| Compound | Symmetry | Method | Remark | Formation energy from the elements [eV per atom] |
|---|---|---|---|---|
| Co₂Ge₃Si | Pn-3m | SOGGA11 | - | -0.26 |
| Lu4HfN4 | I4/m | OFR2 | doubtful: it includes the strain energy of another functional's geometry | -1.79 |